First-principles data

When cubic CsO₄Cl ((001) plane strained biaxially by +1.6%) is calculated with PBE0@PBE, the calculated VBM–CBM gap is 7.9 eV.

We ran GGA-PBE on Na₂H₄NiSe₂O₁₀ (P1̄) and found that its distance from selenium to the furthest atom in its first coordination sphere is 1.702 Å.